O_i in amorphous InGaZnO4 with a low mass density of 5.24 g/cm³, at a site where it rests at charge 0 as a peroxide ion, with O bonded to Ga at 1.91 Å, Ga at 1.95 Å, and O bonded to In at 2.17 Å, Fermi level at the conduction band minimum, against ½O2
functional: HSE06 (relaxed in HSE06)
remark: a learned potential made the glass; not checked against measurements, and a related check on crystals missed; one site in one model
formation energy at charge 0: 1.18 eV
formation energy at charge -2: -0.84 eV

CHNH2 on the mixed aluminum/nickel-terminated NiAl (110) surface
functional: rev-vdW-DF2
remark: this method missed its lab check
formation energy (gas-phase references: CH4, NH3, H2): 1.43 eV